First-principles data

According to DFT-PBEsol, rocksalt YAs has an isotropic Poisson ratio (VRH) of 0.227, a longitudinal sound velocity vl (polycrystalline) of 5.238 km s⁻¹, a shear sound speed (polycrystalline) of 3.112 km s⁻¹ and an elastic-constant Debye temperature TD of 356.9 K.
At the HISS level, cubic Mg2Sc6N in #225 shows an isotropic Poisson ratio (VRH) of 0.200, a longitudinal sound velocity vl (polycrystalline) of 6.770 km s⁻¹, a shear sound speed (polycrystalline) of 4.147 km s⁻¹ and an elastic-constant Debye temperature TD of 492.5 K.
According to DFT (r2SCAN), cubic BAs has an isotropic Poisson ratio (VRH) of 0.136, a longitudinal sound velocity vl (polycrystalline) of 7.908 km s⁻¹, a shear sound speed (polycrystalline) of 5.134 km s⁻¹ and an elastic-constant Debye temperature TD of 700.5 K. Experimentally, it has a Poisson's ratio of 0.22 (cubic) and a Debye temperature of 800 K (zincblende).
According to DFT-PBEsol, LaCuGa in Imm2 has an isotropic Poisson ratio (VRH) of 0.322, a longitudinal sound velocity vl (polycrystalline) of 3.771 km s⁻¹, a shear sound speed (polycrystalline) of 1.932 km s⁻¹ and an elastic-constant Debye temperature TD of 235.7 K.
At the HSE03 level, Sc6Al2O in Fm-3m shows an isotropic Poisson ratio (VRH) of 0.244, a longitudinal sound velocity vl (polycrystalline) of 6.823 km s⁻¹, a shear sound speed (polycrystalline) of 3.970 km s⁻¹ and an elastic-constant Debye temperature TD of 489.7 K.
According to MACE-MPA-0 (machine-learned potential), cubic ReSSe in #216 has an isotropic Poisson ratio (VRH) of 0.300, a longitudinal sound velocity vl (polycrystalline) of 4.311 km s⁻¹, a shear sound speed (polycrystalline) of 2.305 km s⁻¹ and an elastic-constant Debye temperature TD of 285.2 K.
According to DFT-PBEsol, NiAu7 in Fm-3m has an isotropic Poisson ratio (VRH) of 0.432, a longitudinal sound velocity vl (polycrystalline) of 3.410 km s⁻¹, a shear sound speed (polycrystalline) of 1.180 km s⁻¹ and an elastic-constant Debye temperature TD of 157.7 K.
At the optPBE-vdW level, ScNbRh4 in F-43m shows an isotropic Poisson ratio (VRH) of 0.314, a longitudinal sound velocity vl (polycrystalline) of 5.770 km s⁻¹, a shear sound speed (polycrystalline) of 3.007 km s⁻¹ and an elastic-constant Debye temperature TD of 396.0 K.